DFT results

## PdSe (P42/m), Zr substituting for Pd (site 2 of 3), 1 in 16
SCAN+rVV10 results
density of states within about 0.4 eV of the Fermi level: 0.243 states/eV per atom

## orthorhombic V3C (Pmmn, #59)
r2SCAN+D3(BJ)-ATM results
density of states within about 0.4 eV of the Fermi level: 0.585 states/eV per atom

## Zr2HfSe3Te3, As on the Te site (AsTe) (site 3 of 3) in a sheet, 1 in every 9 substituted
vdW-DF3-opt2 results
density of states within about 0.4 eV of the Fermi level: 0.183 states/eV per atom

## Sr2Pt3AuSi4 (P-4m2), neutral Si vacancy (site 2 of 3), 40-atom cell
HISS results
density of states within about 0.4 eV of the Fermi level: 0.361 states/eV per atom

## La8Sn5Te (I-4), neutral Sn vacancy (site 2 of 2), 28-atom cell
r2SCAN+SOC results
density of states within about 0.4 eV of the Fermi level: 0.913 states/eV per atom

## monoclinic Al5Cu2Ag (Cm, #8), Ga on the Al site (GaAl) (next to 3 Ag, 5 Al and 5 Cu), 1 in every 15 substituted
r2SCAN meta-GGA results
density of states within about 0.4 eV of the Fermi level: 0.271 states/eV per atom

## tetragonal Cu4LuY3C4 (I-42m, #121)
vdW-DF results
density of states within about 0.4 eV of the Fermi level: 0.327 states/eV per atom

## Ti3Fe8Al (P3m1), Ta substituting for Ti (next to 1 Al, 12 Fe and 3 Ti), 1 in 9
DFT (PBEsol) results
density of states within about 0.4 eV of the Fermi level: 1.178 states/eV per atom
spin polarisation near the Fermi level: -5.90 %
net spin moment of the cell: 18.15 μB
largest spin moment on one atom: 1.186 μB

## orthorhombic GaNiY (Pnma, #62), neutral Ni antisite on the Y site (NiY), 24-site supercell
r2SCAN meta-GGA results
density of states within about 0.4 eV of the Fermi level: 0.636 states/eV per atom

## tetragonal ZnPt4Ca2Si3 (P-4m2, #115), neutral Pt vacancy (VPt) (site 2 of 3), 40-site supercell
HSE06 hybrid DFT results
density of states within about 0.4 eV of the Fermi level: 0.394 states/eV per atom

## Hf2SnSe4Te2 (P3m1), Zr substituting for Hf (next to 3 Se and 3 Te), 1 in 8
DFT-LDA results
density of states within about 0.4 eV of the Fermi level: 0.227 states/eV per atom

## TiAl3-type InPd3, Ni on the In site (NiIn), 1 in every 8 substituted
HSE06 hybrid DFT results
density of states within about 0.4 eV of the Fermi level: 0.360 states/eV per atom
spin polarisation near the Fermi level: -4.31 %
net spin moment of the cell: 1.142 μB
largest spin moment on one atom: 1.086 μB

## monoclinic InB4Sb5 (Cm, #8), Si on the B site (SiB) (site 2 of 2), 1 in every 12 substituted
r2SCAN meta-GGA results
density of states within about 0.4 eV of the Fermi level: 0.178 states/eV per atom

## orthorhombic HgCu2GeS2Te2 (Fmm2, #42)
r2SCAN-L results
remark: doubtful: the average over energy may be far from the value at the Fermi level itself, and can even change the other way
density of states within about 0.4 eV of the Fermi level: 0.182 states/eV per atom

## tetragonal Pd3Ta2 (I4/mmm, #139), W on the Ta site (WTa), 1 in every 10 substituted
TM results
density of states within about 0.4 eV of the Fermi level: 0.691 states/eV per atom

## monoclinic NiPt2Y3 (P2_1/m, #11), neutral Pt antisite on the Ni site (PtNi), 24-site supercell
r2SCAN+rVV10 results
density of states within about 0.4 eV of the Fermi level: 0.600 states/eV per atom

## orthorhombic MoNbS2Se2 (Pmm2, #25), neutral interstitial O (O_i), 24-site supercell
rVV10 results
density of states within about 0.4 eV of the Fermi level: 0.503 states/eV per atom

## orthorhombic Mo2Ti3Si3 (Amm2, #38), Sn on the Si site (SnSi) (site 4 of 4), 8.33% Sn doping
DFT (PBEsol) results
density of states within about 0.4 eV of the Fermi level: 0.757 states/eV per atom

## MnPtCu2 (I4/mmm), Ga substituting for Cu, 6.25% Ga
r2SCAN meta-GGA results
density of states within about 0.4 eV of the Fermi level: 0.330 states/eV per atom
spin polarisation near the Fermi level: -15.58 %
net spin moment of the cell: 34.09 μB
largest spin moment on one atom: 4.052 μB

## orthorhombic ReFe9Ge8 (Cmmm, #65), short dopant–dopant distance
HSE06 hybrid DFT results
density of states within about 0.4 eV of the Fermi level: 0.337 states/eV per atom
spin polarisation near the Fermi level: -6.15 %
net spin moment of the cell: 45.7 μB
largest spin moment on one atom: 2.811 μB

## trigonal Pt2SnS2Se4 (P3m1, #156), neutral S vacancy (VS) (next to 3 Sn), 36-site supercell
rVV10 results
density of states within about 0.4 eV of the Fermi level: 0.207 states/eV per atom

## tetragonal NiCo2ScC (P4/mmm, #123), neutral Sc antisite on the Ni site (ScNi), 30-site supercell
SOGGA results
density of states within about 0.4 eV of the Fermi level: 0.579 states/eV per atom

## orthorhombic AlAg14Mg (Amm2, #38), neutral interstitial H (H_i), 32-site supercell
DFT (PBEsol) results
density of states within about 0.4 eV of the Fermi level: 0.291 states/eV per atom

## Cd3Sn2PbAs3Sb3 (Cm)
vdW-DF3-opt1 results
density of states within about 0.4 eV of the Fermi level: 0.164 states/eV per atom